Task: estimate the harmonic transition-state theory on RPBE//rev-vdW-DF2 result for the reaction Mo(acac)* → Mo* + acac* on Mo(111) (acac: acetylacetonate) (remark: the barrier may be too low, as DFT didn't follow the whole path; an earlier saddle may be higher; the saddle is mainly another motion than the bond's breaking).
Answer: log10 of the forward rate constant in s⁻¹ (200 °C) 3.9, log10 of the forward rate constant in s⁻¹ (300 °C) 5.5, log10 of the forward rate constant in s⁻¹ (400 °C) 6.7 and log10 of the backward rate constant in s⁻¹ (300 °C, per site at unit coverages) 4.3

Q: What does r2SCAN ΔSCF give for an O atom (neighbours Ga at 1.87 Å (which has 4 O), In at 2.21 Å (5 O), In at 2.34 Å (5 O), In at 2.52 Å (6 O); 2.53 Å from the defect) at an O vacancy holding one H (charge +1; as H on metal; the missing O was bonded to 2 In, 1 Ga and 1 Zn; nearest metals Zn at 2.0 Å, In at 2.1 Å, Ga at 2.3 Å, In at 2.5 Å and Zn at 3.2 Å) in amorphous In-Ga-Zn-O (In:Ga:Zn = 3:1:2) (remark: not checked against measurements; a learned potential made the glass; without the cell's charged background, about 0.2 eV higher per unit of positive charge)?
A: The core-level O 1s binding-energy shift (relative to its element's mean in the defect-free film) is 0.40 eV.

Task: estimate the LAK on r2SCAN geometries result for an O atom (bonded to 1 In and 2 Ga; 2.75 Å from the defect) at an O vacancy holding one H (charge +1; as H on metal; the missing O was bonded to 3 In and 1 Ga; nearest metals Ga at 1.8 Å, In at 2.3 Å, In at 2.4 Å, Ga at 3.2 Å and In at 3.3 Å) in amorphous In-Ga mixed oxide with a molar In-to-Ga ratio of 1:1 (remark: such values missed their lab check; a learned potential made the glass).
Answer: quadrupole coupling C_Q of ¹⁷O 5.19 MHz

Task: estimate the r2SCAN result for interstitial H in α-quartz SiO2 in P3221 (in its lowest form at each charge) (remark: not checked against measurements).
Answer: transition level above valence band (+1/-1) 4.20 eV, pressure coefficient of the transition level's height above the valence band (+1/-1) 54 meV/GPa and pressure coefficient of the transition level's depth below the conduction band (+1/-1) 39 meV/GPa

Task: estimate the HSE06 ΔSCF on r2SCAN+rVV10 geometries result for a Hf atom (bonded to 4 Cl, and to 2 F of the surface) of intact adsorbed HfCl4 on fluorinated (-111) surface of monoclinic HfO2 with 18.3 F atoms per nm² (areal coverage of 0.76 per square nanometer) (remark: its lab check passed, but had no case like this; the surface is metastable, as it has a lower form; partly dissociated, with a bond stretched by over 18%; its calibration, in a metal, may not carry over; a bond of the surface opens; less sure for a transition metal in a compound).
Answer: core-level Hf 4f7/2 binding energy (from the vacuum level of the adsorbate-free surface, calibrated to one measured line) 23.72 eV

Task: estimate the HSE06 on r2SCAN geometries result for an In atom (bonded to 6 O; 2.73 Å from the defect) at interstitial H (charge +1; as a hydroxyl; nearest metals Ga at 2.4 Å, Ga at 2.7 Å, In at 2.7 Å, Zn at 2.8 Å and Ga at 2.9 Å) in amorphous In-Ga-Zn-O (In:Ga:Zn = 2:3:1) (remark: such values missed their lab check, which had only other elements; a learned potential made the glass).
Answer: quadrupole coupling C_Q of ¹¹⁵In 159 MHz

Q: What does rev-vdW-DF2 give for CHCHCCH* decomposition to C2H2* + CHC* on an Si-terminated IrSi(011) slab with axes labelled so that b < a < c (remark: not checked against measurements)?
A: The reaction energy (each species adsorbed separately) is 0.89 eV.

Q: What does HSE06 ΔSCF on r2SCAN+rVV10 geometries give for a C atom (in CH3AlCl; bonded to 3 H and Al) of reacted AlMe2Cl (split into CH3AlCl (on O) and CH3 (on O)) on bare a-InGaZnO4 (areal coverage of 0.86 per square nanometer) (remark: not checked against measurements; one small patch, and a learned potential made the glass; other products may be lower)?
A: The core-level C 1s binding-energy shift (relative to C bonded to 3 H and Al in gaseous AlMe2Cl) is -0.47 eV.

Task: estimate the r2SCAN result for an In atom (bonded to 5 O; 3.90 Å from the defect) at an O vacancy (charge +2; the missing O was bonded to 2 In and 1 Zn; nearest metals Zn at 2.2 Å, In at 2.3 Å, In at 2.7 Å, Zn at 3.2 Å and In at 3.3 Å) in amorphous In-Ga-Zn-O (In:Ga:Zn = 5:1:3) (remark: not checked against measurements; a learned potential made the glass; without the cell's charged background, about 0.2 eV higher per unit of positive charge; with the core hole its sign may differ).
Answer: initial-state In 1s binding-energy shift (relative to its element's mean in the defect-free film) 0.26 eV and initial-state In 1s binding-energy shift (relative to the same atom without the defect) 0.21 eV

Q: What does PBEsol give for Pca2₁ HfO2 with Si on 6.25% of cation sites, the dopants filling neighbouring cation planes one after another along b (0 GPa, relaxed Hf30Si2O64 supercell, single domain, 1-axis on the long axis, 3-axis on the polarization vector as defined from cubic fluorite) (remark: not checked against measurements; uncertain, as one strain is very soft; linear only in small strains)?
A: The piezoelectric constant d33 is -3.1 pm/V, the piezoelectric constant d31 is -5.9 pm/V, the piezoelectric constant d32 is -1.0 pm/V, the piezoelectric constant d15 is -8.4 pm/V and the piezoelectric constant d24 is 8.2 pm/V.

Q: What does r2SCAN-D4//ωB97X-D3(BJ) give for the gas-phase dissociative ionization e⁻ + SnF4(thf) → SnF3(thf)⁺ + F + 2 e⁻ (thf: tetrahydrofuran) (remark: not checked against measurements)?
A: The thermochemical threshold energy at 0 K is 12.23 eV.

Task: estimate the transition-state theory with Eckart tunneling on PW6B95-D3(BJ)//ωB97X-D3(BJ) result for the gas-phase reaction CH3C(O)OH + SiF(OSiH3)3 → HF + Si(OSiH3)3(OC(O)(CH3)) (second reactant: a molecular model of a fluoride; surface modeled: silica) (remark: not checked against measurements).
Answer: log10 of the rate constant in cm³ molecule⁻¹ s⁻¹ (100 °C, high-pressure limit) -23.8, log10 of the rate constant in cm³ molecule⁻¹ s⁻¹ (200 °C, high-pressure limit) -22.1, log10 of the rate constant in cm³ molecule⁻¹ s⁻¹ (300 °C, high-pressure limit) -21.0 and log10 of the rate constant in cm³ molecule⁻¹ s⁻¹ (400 °C, high-pressure limit) -20.2

Task: estimate the r2SCAN-D4//ωB97X-D3(BJ) result for I⁺ fragment ion production via e⁻ + ZnClI → ZnCl + I⁺ + 2e⁻ in the gas phase (remark: not checked against measurements).
Answer: thermochemical threshold energy at 0 K 13.62 eV

Q: What does harmonic transition-state theory on RPBE//rev-vdW-DF2 give for the reaction CCCCC* → CCC* + C2* on Al/Sc-terminated Al3Sc(111) (remark: the surface itself rearranges)?
A: The log10 of the forward rate constant in s⁻¹ (200 °C) is -2.5, the log10 of the forward rate constant in s⁻¹ (300 °C) is 0.2, the log10 of the forward rate constant in s⁻¹ (400 °C) is 2.1 and the log10 of the backward rate constant in s⁻¹ (300 °C, per site at unit coverages) is 0.7.

Q: What does ωB97M-V//ωB97X-D3(BJ) give for the gas-phase dissociation SnMe2(iPr)⁻ → SnMe(iPr)⁻ + CH3 (remark: not checked against measurements)?
A: The dissociation energy at 0 K is 2.54 eV.

Q: What does LAK on r2SCAN geometries give for an O atom (bonded to 2 Ga and 2 Zn at 1.91 to 2.06 Å) in amorphous Ga-Zn oxide (Ga:Zn = 5:1) (defect-free, quenched sample 2) (remark: such values missed their lab check; a learned potential made the glass)?
A: The quadrupole coupling C_Q of ¹⁷O is 2.99 MHz.

Q: What does PBEsol give for perovskite SrTiO3 with 1 Ba for Sr in 4 formula units ((001) film clamped to the lattice of LaNiO3, space group Cmm2, pseudocubic axes a ≤ b) (remark: not checked against measurements; for one orientation of the dopants; omits the quantum motion that keeps real SrTiO3 non-polar; includes local shifts around the defects)?
A: The mean polar displacement of Ti along a is 0.000 Å, the mean polar displacement of Ti along b is 0.000 Å and the mean polar displacement of Ti along c is 0.189 Å.

Q: What does ωB97M-V//ωB97X-D3(BJ) give for gaseous RuI(CO)3 (name: tricarbonyliodoruthenium) (remark: not checked against measurements)?
A: The vertical ionization energy is 8.46 eV and the adiabatic ionization energy is 7.96 eV.

Task: estimate the scalar-relativistic r2SCAN result for a free pair of neutral oxygen and ruthenium atoms (state: lowest found, ratio: interaction energy / unscreened nuclear repulsion energy) (remark: not checked against measurements).
Answer: screening function (0.15 Å apart) 0.340, screening function (0.2 Å apart) 0.266, screening function (0.25 Å apart) 0.207, screening function (0.3 Å apart) 0.162, screening function (0.35 Å apart) 0.128 and screening function (0.4 Å apart) 0.104

Q: What does ωB97M-V/SMD//B3LYP-D4 with 12 explicit outer waters give for the protolytic equilibrium [Hg(OH)2(H2O)] ⇌ [Hg(OH)3]⁻ + H⁺ in aqueous medium (remark: this method missed its lab check; the method's mean absolute error on like measurements is 1.6 log units)?
A: The pKa at 25 °C is 13.4 and the standard Gibbs energy of reaction at 25 °C is 76.6 kJ/mol.

Q: What does rev-vdW-DF2 give for the reaction Ru(cyclo[C(CH(CH2)(CH3))CHCHC(CH3)CHCH])* → Ru* + cyclo[C(CH(CH2)(CH3))CHCHC(CH3)CHCH]* on Ru(10-15) (remark: the barrier may be far too high, as the path may not begin at the reactant's lowest pose)?
A: The Ru-C distance in the transition state (breaking bond) is 3.01 Å, the magnitude of the transition state's imaginary frequency (rigid slab) is 254 cm-1, the net Bader charge on the adsorbate in the transition state is -0.65 e and the zero-point correction to the forward barrier is -0.10 eV.

Task: estimate the r2SCAN+rVV10//rev-vdW-DF2 result for the reaction Mo(HN(CH3)2)N* → MoN* + HN(CH3)2* on Mo/N-terminated β-Mo2N(001) (remark: this method puts whole depositions too far uphill; the program warned about an electronic state).
Answer: reaction energy (each species adsorbed separately) 0.39 eV

Task: estimate the r2SCAN result for O-deficient site (V_O) with 2 H added, close to the a-Al2O3/a-InGaZnO4 interface (0.2 Å deep in a-InGaZnO4, measured from interface 1) (remark: one site in one model; a lower structure may be missing; not checked against measurements).
Answer: binding energy (positive if bound) relative to 2 free H atoms (charge +2 before and after) 5.52 eV and binding energy (positive if bound) relative to 2 free H atoms (Fermi level at the CBM of amorphous InGaZnO4) 5.52 eV

Q: What does ωB97M-V//ωB97X-D3(BJ) give for gaseous Mo(MeCp)⁺ (cation of: (methylcyclopentadienyl)molybdenum)?
A: The ground-state spin multiplicity is 3.

Q: What does PBE0-D3(BJ)//ωB97X-D3(BJ) give for the gas-phase dissociative ionization e⁻ + ZrF(NH2) → ZrF + NH2⁺ + 2 e⁻ (remark: not checked against measurements; a ground state's spin is unsure)?
A: The thermochemical threshold energy at 0 K is 15.55 eV.

Q: What does PBEsol give for Al in Fm-3m, #225 (relaxed [100] tensile loading at a fixed hydrostatic pressure of −2 GPa, stress and strain measured from equilibrium at that pressure) (remark: past the first instability in r2SCAN)?
A: The true tensile stress (at 35% tensile strain) is 11.4 GPa, the true tensile stress (at 37.5% tensile strain) is 11.4 GPa, the true tensile stress (at 40% tensile strain) is 11.3 GPa and the true tensile stress (at 42.5% tensile strain) is 11.1 GPa.

Q: What does ωB97M-V//r2SCAN+rVV10 give for H2 adsorbed on N-MoO2Br* on amorphous Si3N4 (4.3 NH2 nm⁻², 4.3 NH nm⁻²) formed from MoO2Br2 and N-H* by HBr elimination (1.16 nm² supercell) (remark: not checked against measurements; one patch of a glass that a learned potential made; the precursor's own reaction is doubtful; the slab has a lower form)?
A: The molecular adsorption energy (negative if bound) is -0.12 eV.

Task: estimate the r2SCAN result for vacant O site near the junction of Si4O5N2 with the (001) surface of Si (0.8 Å into the amorphous Si4O5N2 from interface 1, total charge +1, reaction: among the atoms of Si-H-Si, a step that breaks Si-H and forms N-H) (remark: one path at one site in one model; not checked against measurements).
Answer: reaction energy (final less initial state) 1.42 eV

Task: estimate the ωB97M-V//ωB97X-D3(BJ) result for the gas-phase dissociative electron attachment e⁻ + ZrCl3(OEt) → ZrCl2(OEt) + Cl⁻ (remark: not checked against measurements).
Answer: thermochemical threshold energy at 0 K 1.40 eV

Task: estimate the PBEsol + Boltzmann transport result for NiAs-type BiPt in P6_3/mmc, #194 (remark: the same calculation in r2SCAN missed its lab check).
Answer: electron mean free path at 295 K, as ρλ over the phonon-limited resistivity (along a) 9.19 nm, electron mean free path at 295 K, as ρλ over the phonon-limited resistivity (along c) 8.58 nm, current-weighted electron mean free path at 295 K (along a) 9.56 nm and current-weighted electron mean free path at 295 K (along c) 9.69 nm

Q: What does PBEsol give for the band of the rock of SiH3 bonded to Si (2 modes per cell) at the reacting site after the step SiH4(g) → SiH3* + H* (at the two atoms of one dimer (bare Si and bare Si)) on clean (2 × 1) Si(001) surface (cell area 2.4 nm²) (remark: not checked against measurements; the product may have lower forms; rough, from few k-points)?
A: The infrared intensity (per cell, summed over both in-plane directions) is 16 km/mol.

Task: estimate the PBE0-D3(BJ)//ωB97X-D3(BJ) result for the reaction SbHBr2(g) + e⁻ → SbBr2(g) + H⁻(g) (remark: not checked against measurements).
Answer: thermochemical threshold energy at 0 K 1.88 eV